First-principles data

When the (211) face of lithium lanthanum platinum oxide (LiLaPt₂O₄) in P4₂/mmc is calculated with r2SCAN (remark: perhaps lowered by a distortion), the surface formation energy is 1.1 J m⁻².
We ran r2SCAN on the (30-31) face of BaCo₂Al₉ intermetallic in P6/mmm (no spin) and found that its surface formation energy is 1.4 J m⁻².
When the B11 Si1 Zr6 (11-22) surface in P-62m is calculated with r2SCAN, the surface formation energy is 2.4 J m⁻².
When the (101) surface of Ag2SiTe3 in Cc is calculated with r2SCAN, the surface formation energy is 0.3 J m⁻².
We ran r2SCAN on the diboron trioxide (111) surface in I2₁3 and found that its surface formation energy is 0.4 J m⁻². Experimentally, B2O3 (phase not stated) has a mean surface energy of 0.096 J/m² (solid).
When the (213) face of nickel beryllium silicide (Ni₂Be₆Si) in I4₁/amd (no spin) is calculated with r2SCAN, the surface formation energy is 2.2 J m⁻².
When the (11-20) face of Ta₂OsAl₃ intermetallic in P6₃/mmc is calculated with PBEsol, the surface formation energy is 2.3 J m⁻².
We ran r²SCAN+rVV10 on the (041) face of thorium protactinium telluride (ThPa₂Te₃) in Cmcm (remark: perhaps lowered by a distortion) and found that its surface formation energy is 0.9 J m⁻².
We ran r2SCAN on the (11-21) face of copper zinc germanide (Cu₆ZnGe₂) in P-62m and found that its surface formation energy is 0.8 J m⁻².
When the (11-1) face of PtZn₄ intermetallic in Cm is calculated with r2SCAN, the surface formation energy is 1.2 J m⁻².
When the (102) face of CoNiBe₂ intermetallic in Pmc2₁ is calculated with r2SCAN, the surface formation energy is 2.3 J m⁻².
When the (101) surface of PtAu4 in I4/m is calculated with r2SCAN, the surface formation energy is 1.2 J m⁻².
When the gallium sesquitelluride (110) surface in I-42d is calculated with r²SCAN+rVV10, the surface formation energy is 0.5 J m⁻².
We ran r²SCAN+U on the (100) surface of Ni3MnO4 in Pm-3m and found that its surface formation energy is 1.0 J m⁻².
We ran r²SCAN+rVV10 on the B2 F7 N1 O1 (101) surface in P1 (remark: perhaps lowered by a distortion) and found that its surface formation energy is 0.2 J m⁻².
We ran r²SCAN+rVV10 on the (12-31) face of InBi₂ intermetallic in P-3m1 (remark: perhaps lowered by a distortion) and found that its surface formation energy is 0.5 J m⁻².
When the Al4 O12 Si3 (103) surface in I-42d is calculated with r2SCAN, the surface formation energy is 1.5 J m⁻².
We ran r²SCAN+rVV10 on the As4 Cd2 Si1 Sn1 (101) surface in I-4 (remark: may be polar) and found that its surface formation energy is 0.8 J m⁻².
When the (112) face of cesium aluminum oxide (Cs₈AlO₄) in Ibam is calculated with r2SCAN (remark: perhaps lowered by a distortion), the surface formation energy is 0.1 J m⁻².
We ran r2SCAN on the (22-43) surface of C40 TiSi2 in P6222 and found that its surface formation energy is 1.9 J m⁻².
When the (010) face of scandium gallium rhodium oxide (ScGa₂RhO₆) in Cm is calculated with r2SCAN, the surface formation energy is 1.9 J m⁻².
When the (107) face of vanadium tungsten silicide (VW₂Si₆) in I4/mmm is calculated with r2SCAN, the surface formation energy is 2.4 J m⁻².
When the As1 Ba2 H2 P1 Sr2 (110) surface in P2₁ is calculated with r²SCAN+rVV10, the surface formation energy is 0.7 J m⁻².
When the cinnabar-type mercury(II) telluride (10-12) surface is calculated with r2SCAN, the surface formation energy is 0.2 J m⁻².